orthorhombic KGeNO (Pca21, No. 29), (100)-oriented surface, 8.6 Å thick by HISS+SOC -> calculated band gap Eg 4.3 eV
tetragonal Pt2TiScCa (I-4m2, No. 119) by r2SCAN -> calculated band gap Eg 0.0 eV
tetragonal V2Ti2HfN5 (I4/mmm, No. 139), (110)-oriented surface, 6.3 Å thick by PBEsol -> calculated band gap Eg 0.0 eV
orthorhombic Sn3CoFe2 (Cmmm, No. 65) by BLYP -> calculated band gap Eg 0.0 eV